First-principles data

| compound | case | method | remark | log10 of the net turnover frequency in s⁻¹ at 150 °C, neglecting competing reactions | log10 of the net turnover frequency in s⁻¹ at 250 °C, neglecting competing reactions | log10 of the net turnover frequency in s⁻¹ at 350 °C, neglecting competing reactions |
|---|---|---|---|---|---|---|
| clean Cu(111) | reaction SiH3(NSi2H6) → SiH2(NSi2H6)* + H* at a full inhibitor layer of butanethiol (bound by BuSH → C4H9S* + ½ H2; 6.1 per nm²), cell footprint 1.48 nm², gas pressure set to 10 Pa | transition-state theory on r2SCAN+rVV10 | not checked against measurements; a surface atom is drawn up, over an unknown barrier; from a constrained structure, not a true saddle; the final products' energy is unknown; with estimated vibrations | -35.9 | -29.5 | -25.0 |